Computed values

## TiTa2Nb2 [C2/m], (110) surface, 8.7 Å film
PET-OMAD-S (machine-learned potential) results
surface formation energy: 2.38 J/m²

## (100)-oriented Al<sub>5</sub>Co<sub>2</sub>Ta surface [#139], 9.7 Å film
PET-OMat-S (machine-learned potential) results
surface formation energy: 2.01 J/m²

## (0001)-oriented Sn<sub>2</sub>Ta surface [#181], 7.4 Å film
r2SCAN+SOC results
surface formation energy: 1.30 J/m²

## (100)-oriented Rb<sub>2</sub>AsOF<sub>5</sub> surface [#107], 8.9 Å film
r2SCAN+D3(BJ) results
surface formation energy: 0.27 J/m²

## Ta2Si [Pnma], (100) surface, 6.7 Å film
r²SCAN results
surface formation energy: 3.37 J/m²

## (10-11)-oriented hafnium(IV) nitride surface [#166], 14.6 Å film
r2SCAN+SOC results
remark: doubtful: it includes the strain energy of another functional's geometry
surface formation energy: 1.01 J/m²

## Ta2MoN3 [P-62m], (10-11) surface, 9.7 Å film
r²SCAN results
surface formation energy: 2.07 J/m²

## (101)-oriented ZnPt<sub>5</sub>Ta<sub>4</sub> surface [#123], 5.6 Å film
GGA-PBEsol results
surface formation energy: 2.66 J/m²